DFT results

Within rVV10, C7H4BrNSe in P21, no. 4 is found to have a me* of 1.82 mₑ.
Within r2SCAN+D3(BJ), C16H8N2 in P-1, no. 2 (pressurized to 1 GPa) (remark: doubtful: the cell isn't fully relaxed) is found to have a me* of 1.87 mₑ.